Calculated properties

r2SCAN+rVV10 run on organosilicate glass (SiCOH) with CH3/Si = 1 (Si22C22O33H66 model), reaction Si-CH3 + HF → Si-F + CH4 of one molecule with one Si-CH3 bond, in the activated complex, from one site chosen for its low-lying saddle point, scissile bond 1.86 Å, target Si with a first shell of 2 O and 2 C, leaving C with 3 H and 1 Si at 110°, 111° and 112° to the scissile bond (remark: the glass is a bond-switching model) finished: imag. freq. (rest of host fixed) = 642 cm^-1, interatomic distance from the attacked Si center to the leaving-group C = 2.12 angstrom, d(Si–F) between the attacked atom and the F from the molecule = 2.04 angstrom, interatomic distance between the reacting molecule's F and the migrating H = 1.26 angstrom, distance between the leaving C and the transferred H = 1.28 angstrom